{"compound": "Nb₂VGa₃F₁₈", "space_group": "#2", "method": "WC", "remark": "doubtful: it includes the strain energy of another functional's geometry", "mixing energy relative to NbGaF₆ and VGaF₆ in the R-3 structure [meV per atom]": 59.20}